Computed values

W2MoReS8 (Cm) | PBE+D3(BJ) | average volume per atom: 17.3 Å³ per atom
2H-SiGe, (101̄0) plane strained biaxially by +0.8% | GFN1-xTB (tight binding) | strain energy: 1.364 meV/atom | ⟨σ∥⟩ (tension positive): 1.165 GPa
zirconium (Fm3̄m, #225) | MS2 | density of electronic states g(E) within roughly 0.2 eV on either side of the Fermi level: 1.438 states/eV per atom | mean carrier speed at the Fermi energy: 4.892 10⁵ m/s | total energy relative to the hexagonal close-packed (A3) phase: 47.74 meV/atom
CdMgCl₄, freestanding sheet | GGA-PBE | E_vac − E_VBM: 7.88 eV